Relaxed structures from a DFT study of atomic Cl adsorbed on Si-terminated IrSi(011) (axes b < a < c) precovered with 12.7 F per nm²

They can include metastable forms and reference structures, such as a clean host or a free molecule. Learned potentials proposed many of the starting structures, and made any amorphous part.

A slab (F20Ir48Si48), relaxed in rev-vdW-DF2 with the first 48 atoms held:
116
Lattice="13.176 0 0 -5.5698 11.9409 0 0 0 22.5" pbc="T T F"
Si 6.923 2.416 6
Si -0.296 2.818 6
Si 2.237 5.401 6
Si 8.194 5.803 6
Si -2.449 8.386 6
Si 3.507 8.788 6
Si 6.04 11.371 6
Si -1.179 11.774 6
Ir 0.398 0.6 6.788
Ir 4.62 2.107 6.788
Ir 8.888 3.585 6.788
Ir -0.066 5.092 6.788
Ir 4.201 6.571 6.788
Ir 8.423 8.078 6.788
Ir -0.485 9.556 6.788
Ir 3.737 11.063 6.788
Ir 6.696 0.194 7.05
Ir 10.963 1.672 7.05
Ir 2.009 3.179 7.05
Ir 6.277 4.657 7.05
Ir -2.677 6.164 7.05
Ir 1.59 7.643 7.05
Ir 5.812 9.15 7.05
Ir -3.096 10.628 7.05
Si 2.703 0.961 7.837
Si 8.66 1.364 7.837
Si 11.193 3.947 7.837
Si 3.973 4.349 7.837
Si 6.506 6.932 7.837
Si -0.713 7.334 7.837
Si 1.82 9.917 7.837
Si 7.777 10.319 7.837
Si 12.434 0.724 8.916
Si 5.215 1.126 8.916
Si 7.747 3.709 8.916
Si 0.528 4.111 8.916
Si 3.061 6.694 8.916
Si 9.018 7.096 8.916
Si -1.625 9.68 8.916
Si 4.331 10.082 8.916
Ir 10.131 0.415 9.704
Ir 1.222 1.894 9.704
Ir 5.444 3.401 9.704
Ir 9.712 4.879 9.704
Ir 0.758 6.386 9.704
Ir 5.025 7.864 9.704
Ir -3.929 9.371 9.704
Ir 0.339 10.849 9.704
Ir 7.117 5.923 9.903
Ir -2.255 11.893 9.903
Ir 7.525 1.538 10.022
Ir -1.369 2.953 9.953
Ir 2.825 4.466 10.001
Ir -1.848 7.509 10.022
Ir 2.434 8.923 9.953
Ir 6.628 10.437 10.002
Si 3.523 2.231 10.728
Si 9.565 2.675 10.711
Si -1.176 5.275 10.668
Si 4.846 5.628 10.681
Si 7.326 8.201 10.728
Si 0.192 8.645 10.712
Si 2.627 11.245 10.668
Si -4.527 11.599 10.681
Si -0.083 1.791 11.823
Si 5.983 2.32 11.816
Si 3.719 7.761 11.823
Si -3.39 8.291 11.816
Si 8.44 5.071 11.916
Si 1.308 5.186 11.871
Si -0.932 11.04 11.916
Si 5.112 11.156 11.871
Ir 1.901 2.856 12.448
Ir 6.094 4.588 12.418
Ir 5.703 8.826 12.447
Ir -3.278 10.559 12.418
Ir 6.835 0.111 12.452
Ir 8.181 2.746 12.542
Ir -0.684 3.947 12.51
Ir -2.538 6.082 12.452
Ir -1.192 8.716 12.543
Ir 3.119 9.917 12.51
Ir 10.677 1.597 12.553
Ir 3.526 5.611 12.589
Ir 1.303 7.567 12.553
Ir 7.33 11.583 12.589
Ir 4.138 1.389 12.792
Ir 7.942 7.361 12.793
Si 8.903 0.598 13.834
Si -0.471 6.569 13.835
Si 4.992 3.307 14.097
Si 8.797 9.279 14.098
Si 10.523 3.339 14.264
Si 1.151 9.31 14.263
F -0.047 5 14.369
F 3.758 10.97 14.368
F 10.481 5.032 14.486
F 1.108 11.004 14.486
F 0.449 0.763 14.635
Si 1.633 1.926 14.586
F 8.882 3.381 14.639
F 4.255 6.733 14.635
Si 5.439 7.896 14.585
F -0.49 9.352 14.639
F 3.836 3.978 15.013
F 7.64 9.95 15.013
F 2.876 1.057 15.169
F 5.968 2.674 15.205
F 6.683 7.028 15.168
F -3.404 8.647 15.206
F 8.499 1.048 15.315
F -0.875 7.019 15.316
F 11.237 2.917 15.62
F 1.866 8.889 15.619
F 1.204 2.887 15.774
F 5.011 8.858 15.773

A slab (F20Ir48Si48), relaxed in rev-vdW-DF2 with the first 48 atoms held:
116
Lattice="13.176 0 0 -5.5698 11.9409 0 0 0 22.5" pbc="T T F"
Si 6.923 2.416 6
Si -0.296 2.818 6
Si 2.237 5.401 6
Si 8.194 5.803 6
Si -2.449 8.386 6
Si 3.507 8.788 6
Si 6.04 11.371 6
Si -1.179 11.774 6
Ir 0.398 0.6 6.788
Ir 4.62 2.107 6.788
Ir 8.888 3.585 6.788
Ir -0.066 5.092 6.788
Ir 4.201 6.571 6.788
Ir 8.423 8.078 6.788
Ir -0.485 9.556 6.788
Ir 3.737 11.063 6.788
Ir 6.696 0.194 7.05
Ir 10.963 1.672 7.05
Ir 2.009 3.179 7.05
Ir 6.277 4.657 7.05
Ir -2.677 6.164 7.05
Ir 1.59 7.643 7.05
Ir 5.812 9.15 7.05
Ir -3.096 10.628 7.05
Si 2.703 0.961 7.837
Si 8.66 1.364 7.837
Si 11.193 3.947 7.837
Si 3.973 4.349 7.837
Si 6.506 6.932 7.837
Si -0.713 7.334 7.837
Si 1.82 9.917 7.837
Si 7.777 10.319 7.837
Si 12.434 0.724 8.916
Si 5.215 1.126 8.916
Si 7.747 3.709 8.916
Si 0.528 4.111 8.916
Si 3.061 6.694 8.916
Si 9.018 7.096 8.916
Si -1.625 9.68 8.916
Si 4.331 10.082 8.916
Ir 10.131 0.415 9.704
Ir 1.222 1.894 9.704
Ir 5.444 3.401 9.704
Ir 9.712 4.879 9.704
Ir 0.758 6.386 9.704
Ir 5.025 7.864 9.704
Ir -3.929 9.371 9.704
Ir 0.339 10.849 9.704
Ir 7.127 5.942 9.911
Ir -1.853 7.487 9.941
Ir 2.433 8.93 9.903
Ir 6.61 10.406 9.943
Ir -2.279 11.905 9.914
Ir 7.535 1.54 9.997
Ir -1.38 2.959 9.967
Ir 2.829 4.478 10.031
Si 0.163 8.63 10.645
Si 9.546 2.682 10.722
Si -1.163 5.277 10.678
Si 4.866 5.628 10.675
Si 7.319 8.207 10.746
Si 2.589 11.256 10.706
Si -4.588 11.61 10.707
Si 3.555 2.215 10.786
Si 6.069 2.468 11.848
Si 3.794 7.884 11.819
Si -3.349 8.335 11.847
Si -0.943 10.918 11.792
Si 5.137 11.167 11.81
Si -0.11 1.982 11.892
Si 1.311 5.174 11.943
Si 8.469 5.036 11.961
Ir 6.543 0.104 12.335
Ir -2.669 6.069 12.417
Ir 1.438 7.563 12.354
Ir -3.187 10.642 12.382
Ir 2.003 2.853 12.482
Ir 6.137 4.706 12.484
Ir -1.1 8.688 12.524
Ir 10.693 1.477 12.6
Ir 8.305 2.781 12.62
Ir -0.653 4.183 12.603
Ir 3.556 5.689 12.567
Ir 5.757 8.97 12.557
Ir 3.052 10.071 12.649
Ir 7.42 11.635 12.735
Ir 7.952 7.412 12.81
Ir 4.23 1.536 12.999
Si 1.268 1.157 14.048
Si 7.965 9.555 13.951
Si 3.87 11.78 14.041
F 5.643 0.424 14.217
Si 4.966 3.519 14.187
Si 1.488 9.025 14.2
F 4.11 6.71 14.519
F -3.63 9.9 14.46
Si 5.351 7.839 14.602
F 0.06 9.666 14.633
Si 10.607 2.48 14.713
Si -2.088 6.443 14.664
F 9.191 3.304 14.824
F 2.531 0.52 14.867
F 8.343 0.609 14.937
F -1.452 3.638 14.905
F -0.568 6.041 15.025
F 3.749 4.105 15.073
F 6.535 6.848 15.098
F -2.076 8.007 15.063
F 4.906 11.204 15.117
F 0.39 1.726 15.268
F 5.997 3.017 15.31
F 7.372 9.525 15.448
F 2.097 8.613 15.609
F 10.139 5.779 15.758
F 4.87 8.618 15.89
F 10.699 1.702 16.085

A slab (F20Ir48Si48), relaxed in rev-vdW-DF2 with the first 48 atoms held:
116
Lattice="13.176 0 0 -5.5698 11.9409 0 0 0 22.5" pbc="T T F"
Si 6.923 2.416 6
Si -0.296 2.818 6
Si 2.237 5.401 6
Si 8.194 5.803 6
Si -2.449 8.386 6
Si 3.507 8.788 6
Si 6.04 11.371 6
Si -1.179 11.774 6
Ir 0.398 0.6 6.788
Ir 4.62 2.107 6.788
Ir 8.888 3.585 6.788
Ir -0.066 5.092 6.788
Ir 4.201 6.571 6.788
Ir 8.423 8.078 6.788
Ir -0.485 9.556 6.788
Ir 3.737 11.063 6.788
Ir 6.696 0.194 7.05
Ir 10.963 1.672 7.05
Ir 2.009 3.179 7.05
Ir 6.277 4.657 7.05
Ir -2.677 6.164 7.05
Ir 1.59 7.643 7.05
Ir 5.812 9.15 7.05
Ir -3.096 10.628 7.05
Si 2.703 0.961 7.837
Si 8.66 1.364 7.837
Si 11.193 3.947 7.837
Si 3.973 4.349 7.837
Si 6.506 6.932 7.837
Si -0.713 7.334 7.837
Si 1.82 9.917 7.837
Si 7.777 10.319 7.837
Si 12.434 0.724 8.916
Si 5.215 1.126 8.916
Si 7.747 3.709 8.916
Si 0.528 4.111 8.916
Si 3.061 6.694 8.916
Si 9.018 7.096 8.916
Si -1.625 9.68 8.916
Si 4.331 10.082 8.916
Ir 10.131 0.415 9.704
Ir 1.222 1.894 9.704
Ir 5.444 3.401 9.704
Ir 9.712 4.879 9.704
Ir 0.758 6.386 9.704
Ir 5.025 7.864 9.704
Ir -3.929 9.371 9.704
Ir 0.339 10.849 9.704
Ir 7.528 1.532 9.946
Ir 7.133 5.946 9.902
Ir -1.845 7.503 9.946
Ir -2.24 11.916 9.902
Ir -1.367 2.975 9.982
Ir 2.826 4.455 9.997
Ir 2.436 8.946 9.982
Ir 6.63 10.425 9.998
Si 9.532 2.686 10.718
Si -1.181 5.301 10.729
Si 4.865 5.61 10.697
Si 0.159 8.657 10.717
Si 2.622 11.272 10.729
Si -4.508 11.58 10.697
Si 3.569 2.213 10.8
Si 7.373 8.184 10.8
Si -0.05 1.789 11.832
Si 6.012 2.576 11.823
Si 3.753 7.76 11.833
Si -3.361 8.55 11.823
Si 1.33 5.124 11.915
Si 8.523 5.082 11.888
Si -0.848 11.051 11.887
Si 5.134 11.095 11.916
Ir 6.773 0.263 12.398
Ir -2.601 6.234 12.398
Ir 10.661 1.5 12.489
Ir 1.943 2.849 12.472
Ir 6.214 4.824 12.519
Ir 1.288 7.47 12.488
Ir 5.747 8.819 12.472
Ir -3.157 10.797 12.52
Ir 8.193 2.84 12.58
Ir -0.717 3.909 12.577
Ir 3.56 5.621 12.6
Ir -1.18 8.81 12.58
Ir 3.087 9.88 12.577
Ir 7.364 11.592 12.6
Ir 4.264 1.601 13.009
Ir 8.069 7.574 13.011
Si 8.805 0.714 13.802
Si -0.568 6.684 13.802
F 5.65 0.491 14.242
Si 5.061 3.621 14.183
F 9.457 6.466 14.243
Si -4.309 9.595 14.185
Si 10.929 2.935 14.285
Si 1.558 8.904 14.285
F -0.249 5.151 14.451
F 3.554 11.121 14.452
Si 1.701 2.119 14.698
Si 5.505 8.088 14.698
F 0.576 0.953 14.846
F 9.768 3.877 14.849
F 4.384 6.921 14.847
F 0.398 9.846 14.851
F 3.829 4.23 15.046
F 7.633 10.203 15.045
F 8.515 1.385 15.238
F -0.859 7.356 15.237
F 3.003 1.353 15.302
F 6.044 3.095 15.331
F 6.81 7.325 15.301
F -3.327 9.07 15.335
F 11.721 2.545 15.603
F 2.35 8.51 15.602
F 1.31 3.201 15.791
F 5.114 9.17 15.791

A slab (ClF20Ir48Si48), relaxed in rev-vdW-DF2 with the first 48 atoms held:
117
Lattice="13.176 0 0 -5.5698 11.9409 0 0 0 22.5" pbc="T T F"
Si 6.923 2.416 6
Si -0.296 2.818 6
Si 2.237 5.401 6
Si 8.194 5.803 6
Si -2.449 8.386 6
Si 3.507 8.788 6
Si 6.04 11.371 6
Si -1.179 11.774 6
Ir 0.398 0.6 6.788
Ir 4.62 2.107 6.788
Ir 8.888 3.585 6.788
Ir -0.066 5.092 6.788
Ir 4.201 6.571 6.788
Ir 8.423 8.078 6.788
Ir -0.485 9.556 6.788
Ir 3.737 11.063 6.788
Ir 6.696 0.194 7.05
Ir 10.963 1.672 7.05
Ir 2.009 3.179 7.05
Ir 6.277 4.657 7.05
Ir -2.677 6.164 7.05
Ir 1.59 7.643 7.05
Ir 5.812 9.15 7.05
Ir -3.096 10.628 7.05
Si 2.703 0.961 7.837
Si 8.66 1.364 7.837
Si 11.193 3.947 7.837
Si 3.973 4.349 7.837
Si 6.506 6.932 7.837
Si -0.713 7.334 7.837
Si 1.82 9.917 7.837
Si 7.777 10.319 7.837
Si 12.434 0.724 8.916
Si 5.215 1.126 8.916
Si 7.747 3.709 8.916
Si 0.528 4.111 8.916
Si 3.061 6.694 8.916
Si 9.018 7.096 8.916
Si -1.625 9.68 8.916
Si 4.331 10.082 8.916
Ir 10.131 0.415 9.704
Ir 1.222 1.894 9.704
Ir 5.444 3.401 9.704
Ir 9.712 4.879 9.704
Ir 0.758 6.386 9.704
Ir 5.025 7.864 9.704
Ir -3.929 9.371 9.704
Ir 0.339 10.849 9.704
Ir 2.439 8.925 9.845
Ir 7.499 1.461 9.883
Ir 2.822 4.501 9.945
Ir 7.085 5.917 9.939
Ir -1.864 7.481 9.92
Ir 6.607 10.415 9.928
Ir -2.261 11.919 9.947
Ir 11.777 2.959 9.992
Si 0.173 8.64 10.643
Si 3.511 2.309 10.72
Si 9.467 2.598 10.705
Si -1.162 5.278 10.676
Si 7.3 8.254 10.654
Si 2.686 11.146 10.741
Si -4.539 11.559 10.7
Si 4.761 5.707 10.8
Si -0.047 1.852 11.822
Si 1.301 5.322 11.841
Si 5.363 11.271 11.829
Si 8.424 4.857 11.861
Si -3.331 8.298 11.904
Si -0.809 10.842 11.911
Si 5.987 2.455 11.965
Ir 5.37 8.842 12.199
Ir 6.66 0.197 12.35
Ir -2.738 5.933 12.33
Ir 1.913 3.026 12.44
Ir 1.494 7.559 12.421
Ir 7.91 7.084 12.506
Ir 4.068 1.094 12.585
Ir -0.662 4.01 12.608
Ir 6.186 4.722 12.638
Ir -1.046 8.632 12.571
Ir -3.125 10.553 12.572
Ir 10.85 1.536 12.706
Ir 8.391 2.708 12.721
Ir 7.599 11.693 12.737
Ir 3.959 6.357 12.889
Ir 3.389 10.923 12.925
Si 3.311 8.633 13.484
Si 1.923 0.839 13.649
Si 10.287 3.875 13.64
F 3.353 4.533 13.571
Si 5.947 7.149 13.771
Cl 0.663 3.732 14.541
Si 0.59 7.435 14.575
Si 6.747 0.23 14.681
F -0.852 6.697 14.679
Si -3.577 9.765 14.748
Si 10.994 0.849 14.948
Si 5.764 4.181 14.921
F -3.534 8.165 14.936
F 5.014 2.773 15.103
F 3.424 8.571 15.091
F 5.214 11.193 15.103
F 1.995 0.974 15.237
F 7.387 1.611 15.193
F 10.282 4.158 15.211
F 0.316 8.868 15.249
F 8.088 10.146 15.167
F 6.169 7.485 15.307
F 2.185 11.069 15.301
F 5.371 0.008 15.448
F 12.412 1.133 15.624
F 1.488 6.611 15.598
F 4.822 5.194 15.724
F 7.122 4.171 15.755
F 9.93 1.481 15.944
F -2.614 10.311 15.885

A slab (ClF20Ir48Si48), relaxed in rev-vdW-DF2 with the first 48 atoms held:
117
Lattice="13.176 0 0 -5.5698 11.9409 0 0 0 22.5" pbc="T T F"
Si 6.923 2.416 6
Si -0.296 2.818 6
Si 2.237 5.401 6
Si 8.194 5.803 6
Si -2.449 8.386 6
Si 3.507 8.788 6
Si 6.04 11.371 6
Si -1.179 11.774 6
Ir 0.398 0.6 6.788
Ir 4.62 2.107 6.788
Ir 8.888 3.585 6.788
Ir -0.066 5.092 6.788
Ir 4.201 6.571 6.788
Ir 8.423 8.078 6.788
Ir -0.485 9.556 6.788
Ir 3.737 11.063 6.788
Ir 6.696 0.194 7.05
Ir 10.963 1.672 7.05
Ir 2.009 3.179 7.05
Ir 6.277 4.657 7.05
Ir -2.677 6.164 7.05
Ir 1.59 7.643 7.05
Ir 5.812 9.15 7.05
Ir -3.096 10.628 7.05
Si 2.703 0.961 7.837
Si 8.66 1.364 7.837
Si 11.193 3.947 7.837
Si 3.973 4.349 7.837
Si 6.506 6.932 7.837
Si -0.713 7.334 7.837
Si 1.82 9.917 7.837
Si 7.777 10.319 7.837
Si 12.434 0.724 8.916
Si 5.215 1.126 8.916
Si 7.747 3.709 8.916
Si 0.528 4.111 8.916
Si 3.061 6.694 8.916
Si 9.018 7.096 8.916
Si -1.625 9.68 8.916
Si 4.331 10.082 8.916
Ir 10.131 0.415 9.704
Ir 1.222 1.894 9.704
Ir 5.444 3.401 9.704
Ir 9.712 4.879 9.704
Ir 0.758 6.386 9.704
Ir 5.025 7.864 9.704
Ir -3.929 9.371 9.704
Ir 0.339 10.849 9.704
Ir 7.512 1.513 9.906
Ir 2.818 4.468 9.92
Ir -1.87 7.473 9.887
Ir 2.417 8.887 9.85
Ir 11.789 2.944 9.999
Ir 7.103 5.937 9.992
Ir 6.6 10.451 10.016
Ir -2.243 11.916 9.989
Si -1.154 5.273 10.63
Si 2.615 11.216 10.579
Si 3.535 2.287 10.654
Si 9.516 2.623 10.733
Si 4.772 5.693 10.707
Si 7.264 8.282 10.72
Si 0.155 8.624 10.7
Si -4.497 11.585 10.681
Si -3.371 8.297 11.838
Si -0.135 1.848 11.869
Si 5.99 2.305 11.852
Si 8.438 4.825 11.852
Si 1.378 5.186 11.867
Si -0.835 10.84 11.928
Si 5.065 10.997 11.96
Ir 6.723 0.073 12.303
Ir 1.963 2.923 12.296
Ir -2.734 5.983 12.258
Ir 5.241 8.5 12.295
Ir 10.724 1.339 12.471
Ir -0.624 4.095 12.534
Ir 6.053 4.573 12.543
Ir 7.838 7.028 12.533
Ir 1.295 7.421 12.497
Ir 3.013 9.954 12.541
Ir 7.358 11.536 12.522
Ir 4.042 1.054 12.56
Ir -1.14 8.688 12.606
Ir 8.249 2.667 12.683
Ir 3.629 5.839 12.685
Ir -3.231 10.603 12.652
Si 5.747 6.661 13.7
Si 3.241 7.921 13.716
Si 2.111 0.588 14.191
Si 2.083 11.231 14.234
Si -0.019 6.938 14.319
F 1.967 2.282 14.435
F -1.692 6.786 14.391
F 4.733 2.139 14.534
F 8.65 8 14.495
F 0.468 0.459 14.556
Si 5.142 3.755 14.555
Si 10.604 0.633 14.655
Si 8.953 3.698 14.671
Si -3.784 9.493 14.659
F 10.536 3.973 14.768
Cl 0.162 4.772 14.77
F 8.384 5.167 14.999
F 5.596 11.109 15.004
F 8.904 0.212 15.14
F 3.775 4.384 15.131
F 5.849 6.787 15.289
F 3.291 7.984 15.317
F -2.5 9.124 15.533
F 2.812 0.241 15.586
F 1.37 10.708 15.555
F 0.299 7.555 15.748
F 8.349 10.124 15.683
F 6.107 3.774 15.819
F 10.998 1.489 15.928
F 8.599 2.802 15.941

A slab (ClF20Ir48Si48), relaxed in rev-vdW-DF2 with the first 48 atoms held:
117
Lattice="13.176 0 0 -5.5698 11.9409 0 0 0 22.5" pbc="T T F"
Si 6.923 2.416 6
Si -0.296 2.818 6
Si 2.237 5.401 6
Si 8.194 5.803 6
Si -2.449 8.386 6
Si 3.507 8.788 6
Si 6.04 11.371 6
Si -1.179 11.774 6
Ir 0.398 0.6 6.788
Ir 4.62 2.107 6.788
Ir 8.888 3.585 6.788
Ir -0.066 5.092 6.788
Ir 4.201 6.571 6.788
Ir 8.423 8.078 6.788
Ir -0.485 9.556 6.788
Ir 3.737 11.063 6.788
Ir 6.696 0.194 7.05
Ir 10.963 1.672 7.05
Ir 2.009 3.179 7.05
Ir 6.277 4.657 7.05
Ir -2.677 6.164 7.05
Ir 1.59 7.643 7.05
Ir 5.812 9.15 7.05
Ir -3.096 10.628 7.05
Si 2.703 0.961 7.837
Si 8.66 1.364 7.837
Si 11.193 3.947 7.837
Si 3.973 4.349 7.837
Si 6.506 6.932 7.837
Si -0.713 7.334 7.837
Si 1.82 9.917 7.837
Si 7.777 10.319 7.837
Si 12.434 0.724 8.916
Si 5.215 1.126 8.916
Si 7.747 3.709 8.916
Si 0.528 4.111 8.916
Si 3.061 6.694 8.916
Si 9.018 7.096 8.916
Si -1.625 9.68 8.916
Si 4.331 10.082 8.916
Ir 10.131 0.415 9.704
Ir 1.222 1.894 9.704
Ir 5.444 3.401 9.704
Ir 9.712 4.879 9.704
Ir 0.758 6.386 9.704
Ir 5.025 7.864 9.704
Ir -3.929 9.371 9.704
Ir 0.339 10.849 9.704
Ir 7.471 1.465 9.874
Ir 2.798 4.454 9.898
Ir -1.861 7.471 9.927
Ir 2.432 8.895 9.881
Ir 11.785 2.952 9.985
Ir 7.087 5.932 9.99
Ir 6.589 10.44 9.978
Ir -2.247 11.909 9.974
Si 9.479 2.605 10.642
Si 2.62 11.229 10.574
Si 3.52 2.293 10.671
Si -1.154 5.262 10.688
Si 4.724 5.728 10.75
Si 7.284 8.273 10.679
Si 0.185 8.616 10.681
Si -4.522 11.57 10.654
Si -0.105 1.8 11.809
Si 6.02 2.236 11.836
Si 8.415 4.817 11.835
Si -3.37 8.251 11.83
Si 1.331 5.176 11.852
Si -0.888 10.755 11.879
Si 4.958 11.079 11.935
Ir -2.75 5.91 12.315
Ir 5.487 8.701 12.297
Ir 1.925 2.788 12.39
Ir 1.102 11.909 12.35
Ir 4.086 1.012 12.516
Ir 10.793 1.485 12.506
Ir 6.114 4.511 12.479
Ir 7.857 7.019 12.512
Ir 1.346 7.397 12.511
Ir 2.944 9.967 12.466
Ir 7.269 11.513 12.48
Ir 8.325 2.64 12.607
Ir -0.671 3.98 12.601
Ir -1.116 8.569 12.564
Ir -3.284 10.566 12.552
Ir 3.611 5.592 12.736
Si 3.501 7.818 13.428
Si 10.21 3.801 13.525
Si 5.724 6.628 13.618
Si 1.982 0.719 13.813
F 2.611 3.682 14.09
F 0.418 0.626 14.417
F 4.869 2.158 14.528
F 8.731 7.969 14.485
Si 5.673 3.594 14.608
Si 0.421 6.908 14.553
Si -3.965 9.574 14.58
Si 1.174 11.257 14.592
Si 10.616 0.915 14.782
Cl -0.076 4.778 14.832
F -1.078 7.489 14.855
F 0.145 10.062 14.95
F 2.626 10.534 14.859
F 3.557 8.021 15.026
F 10.086 4.033 15.106
F 5.373 11.311 15.064
F 6.015 6.777 15.185
F 2.679 0.822 15.254
F 7.898 10.143 15.285
F 9.14 1.153 15.352
F 7.032 3.211 15.357
F 4.809 4.399 15.671
F -2.844 9.507 15.702
F 6.547 0.34 15.785
F 11.574 1.74 15.755
F 1.166 7.124 15.936

A slab (F20Ir48Si48), relaxed in rev-vdW-DF2 with the first 48 atoms held:
116
Lattice="13.176 0 0 -5.5698 11.9409 0 0 0 22.5" pbc="T T F"
Si 6.923 2.416 6
Si -0.296 2.818 6
Si 2.237 5.401 6
Si 8.194 5.803 6
Si -2.449 8.386 6
Si 3.507 8.788 6
Si 6.04 11.371 6
Si -1.179 11.774 6
Ir 0.398 0.6 6.788
Ir 4.62 2.107 6.788
Ir 8.888 3.585 6.788
Ir -0.066 5.092 6.788
Ir 4.201 6.571 6.788
Ir 8.423 8.078 6.788
Ir -0.485 9.556 6.788
Ir 3.737 11.063 6.788
Ir 6.696 0.194 7.05
Ir 10.963 1.672 7.05
Ir 2.009 3.179 7.05
Ir 6.277 4.657 7.05
Ir -2.677 6.164 7.05
Ir 1.59 7.643 7.05
Ir 5.812 9.15 7.05
Ir -3.096 10.628 7.05
Si 2.703 0.961 7.837
Si 8.66 1.364 7.837
Si 11.193 3.947 7.837
Si 3.973 4.349 7.837
Si 6.506 6.932 7.837
Si -0.713 7.334 7.837
Si 1.82 9.917 7.837
Si 7.777 10.319 7.837
Si 12.434 0.724 8.916
Si 5.215 1.126 8.916
Si 7.747 3.709 8.916
Si 0.528 4.111 8.916
Si 3.061 6.694 8.916
Si 9.018 7.096 8.916
Si -1.625 9.68 8.916
Si 4.331 10.082 8.916
Ir 10.131 0.415 9.704
Ir 1.222 1.894 9.704
Ir 5.444 3.401 9.704
Ir 9.712 4.879 9.704
Ir 0.758 6.386 9.704
Ir 5.025 7.864 9.704
Ir -3.929 9.371 9.704
Ir 0.339 10.849 9.704
Ir 2.432 8.907 9.82
Ir 7.489 1.451 9.88
Ir 11.776 2.941 9.932
Ir 2.816 4.501 9.944
Ir -1.898 7.45 9.874
Ir -2.242 11.919 9.935
Ir 7.106 5.938 9.978
Ir 6.63 10.474 10.049
Si 0.153 8.616 10.611
Si 3.526 2.298 10.656
Si 9.471 2.611 10.68
Si -1.147 5.266 10.69
Si 4.792 5.671 10.675
Si 7.274 8.275 10.664
Si 2.666 11.135 10.71
Si -4.469 11.588 10.689
Si -0.045 1.89 11.833
Si -3.451 8.293 11.822
Si 6.012 2.358 11.898
Si 8.412 4.859 11.857
Si 5.227 11.209 11.916
Si 1.354 5.275 12.041
Si -0.789 10.757 12.038
Ir 5.278 8.72 12.232
Ir 6.669 0.132 12.346
Ir 1.979 2.997 12.328
Ir -2.743 5.978 12.313
Ir 1.426 7.558 12.377
Ir 4.037 1.034 12.533
Ir 6.077 4.633 12.536
Ir 7.8 7.057 12.524
Ir -1.171 8.521 12.509
Ir -0.664 4.056 12.584
Ir 3.694 6.085 12.625
Ir -3.192 10.549 12.614
Ir 7.444 11.625 12.577
Ir 10.856 1.581 12.657
Ir 8.376 2.719 12.681
Ir 3.265 10.597 12.875
Si 3.298 8.304 13.548
Si 10.268 3.924 13.597
Si 5.707 6.81 13.657
Si 2.315 0.702 14.212
Si 0.19 7.929 14.312
F 0.686 0.436 14.502
F 2.058 2.378 14.477
F 8.448 8.118 14.476
Si -3.733 9.464 14.639
Si 6.902 0.193 14.662
F 4.831 2.395 14.736
Si 5.304 3.954 14.663
Si 11.08 1.131 14.962
F 7.387 1.652 15.132
F -0.24 6.627 15.131
F 10.188 4.152 15.18
F 3.99 4.685 15.233
F 5.859 6.991 15.234
F 3.35 8.271 15.155
F 2.521 11.131 15.173
F 5.91 11.533 15.215
F -2.473 8.803 15.382
F 0.611 8.987 15.421
F 2.963 0.308 15.608
F 12.205 2.046 15.636
F 0.101 11.752 15.585
F 6.399 4.115 15.803
F -4.547 10.189 15.794
F 9.802 1.346 15.878
